| compound | case | theory | remark | result |
|---|---|---|---|---|
| surface reaction Al(Me-amd)I(ads) → Al(Me-amd)(ads) + I(ads) on CoAl(110) with mixed Al/Co termination | Me-amd: N,N'-dimethylacetamidinate | optB88-vdW//rev-vdW-DF2 | the same calculation in rev-vdW-DF2 missed its lab check; a bond is so stretched that an adsorbate may be little more than its pieces | energy barrier for the surface reaction from the adsorbed initial state 0.15 eV |
| 4H-SiC(0001), with one OH on each top Si atom | reaction O-H* + SiMe3(NMe2) → O-SiMe3* + HNMe2 (first ligand exchange), 0.98 nm² surface cell | r2SCAN+rVV10 | this method missed its lab check on barriers; on the hexagonally stacked one of this polytype's two terraces | E$_{a}$ from the adsorbed state 1.68 eV; ΔE‡ measured from the infinitely separated reactants 1.07 eV; backward barrier from the adsorbed products 2.15 eV; overall activation energy, largest rise from any state to a later one, with desorption included 1.68 eV |
| polar orthorhombic (Pca21) HfO2 with Sc on 6.25% of the cation sites, compensating vacancies on 1.56% of the O sites and uncompensated vacancies on 1.56% of the O sites | stress-free, one quasi-random Hf30Sc2O62 cell, single domain, axis 1 the long one and 3 along the polarization as counted from fluorite | HSE | not checked against measurements | C11 365 GPa; C22 402 GPa; C33 402 GPa; C23 130 GPa; C13 107 GPa; C12 141 GPa |
| amorphous In-Ga mixed oxide with a molar In-to-Ga ratio of 1:2 | Ga atom (neighbours O at 1.82, 1.87 and 1.90 Å; nearest metal Ga at 3.11 Å; 1.67 Å from the defect) with the most spin in its sphere at an O vacancy (charge +1; the missing O was bonded to 1 In and 2 Ga; nearest metals Ga at 1.7 Å, In at 2.1 Å, Ga at 2.5 Å, In at 3.1 Å and Ga at 3.6 Å) | HSE06 on r2SCAN geometries | a learned potential made the glass; this form is never the stable one in HSE06 | s-like net spin within the atom's PAW radius 0.072 electrons; p-electron spin moment of the atom within its PAW sphere 0.088 electrons; on-site d spin population (PAW sphere) 0.009 electrons |
| hexagonal BN | C$_{B}$ | r2SCAN+rVV10 | - | net atomic charge of C from Bader analysis, defect charge state +1 1.50 e; net atomic charge of C from Bader analysis, defect charge state 0 1.26 e; net atomic charge of C from Bader analysis, defect charge state -1 0.72 e |
| elementary step CCOH* + * → CCO* + H* on Rh(211) | - | optB88-vdW//rev-vdW-DF2 | the same calculation in rev-vdW-DF2 missed its lab check | energy barrier for the surface reaction from the adsorbed initial state 1.12 eV |
| initially clean monoclinic ZrO$_{2}$(-111) with 6.8 × 10¹⁴ O atoms per cm² replaced, each by 2 F atoms | 1.33 nm² surface cell | r2SCAN+rVV10 | from a provisional projection | mean ICOHP per F-Zr bond, added F with 1 Zr neighbors -7.04 eV; mean F-Zr bond order (ICOBI) for added F bonded to 1 Zr 0.91 |
| initially clean m-HfO$_{2}$(-111) with an adsorbed HBr density of 5.3 × 10¹⁴ cm⁻² | 1.31 nm² surface cell | r2SCAN+rVV10 | a rebuilt layer, which a real surface needn't reach | mean Bader charge before modification of surface O bonded to 1 H of the added atoms -1.31 e; mean QTAIM (Bader) atomic charge of surface O in the modified surface, 1 added H attached -1.33 e; average backbond length to Hf before the modification for surface O bound to 1 of the added H (intact backbonds only) 2.080 Å; post-modification average O–Hf back-bond distance (unbroken bonds) at surface O sites with 1 added H 2.211 Å |